Calculated properties

rev-vdW-DF2 gives trigonal Cu3Fe3SSe5 (P3m1) ((0001) in-plane biaxial strain of +3%) a net magnetic moment of 0.65 μB per atom.
DFT (LDA) predicts that hexagonal ZrVS4 (P-6m2) ((0001) in-plane biaxial strain of -1%) has a net magnetic moment of 0.08 μB per atom.
DFT-PBE gives tetragonal ordered EuS0.5Te0.5 (P4/mmm) a net magnetic moment of 3.49 μB per atom.
PBE+U predicts that monoclinic Li4FeTe3O12 (P2) has a net magnetic moment of 0.22 μB per atom.
DFT-PBE gives hexagonal Sc3Mn2Sb3 (P63/mcm) a net magnetic moment of 0.00 μB per atom.
DFT-r2SCAN predicts that rhombohedral Fe3PtNi3 (R3m) has a net magnetic moment of 1.61 μB per atom.
DFT-PBEsol gives tetragonal FePtNi6 (P4/mmm) ((001) in-plane biaxial strain of -4.5%) a net magnetic moment of 0.79 μB per atom.
PBE+U gives cubic Gd3Ag2Cd6 (Im-3m) a net magnetic moment of 2.17 μB per atom.
DFT-PBEsol predicts that orthorhombic Fe2Co3Pt (Cmmm) ((100) in-plane biaxial strain of -1.6%) has a net magnetic moment of 1.79 μB per atom.
PBE+U predicts that orthorhombic EuCoGe2 (Immm) has a net magnetic moment of 1.74 μB per atom.
optB88-vdW predicts that orthorhombic Mn2Ni2N (Cmmm) (under 3 GPa pressure) has a net magnetic moment of 1.21 μB per atom.
DFT-PBE gives rhombohedral MnRuO3 (R3c) ((0001) in-plane biaxial strain of +1%) a net magnetic moment of 0.60 μB per atom.
DFT-r2SCAN predicts that monoclinic ordered MnSe0.5Te0.5 (P2/m) (under uniaxial strain of +3% in the [001] direction) has a net magnetic moment of 0.00 μB per atom.
rSCAN predicts that tetragonal vanadium dioxide (P42nm) (remark: not the ground state) has a net magnetic moment of 0.00 μB per atom.
DFT-r2SCAN predicts that triclinic K2Fe2Sn2O7 (P-1) has a net magnetic moment of 0.00 μB per atom.
DFT (LDA) predicts that cubic spinel CuRh2O4 has a net magnetic moment of 0.00 μB per atom.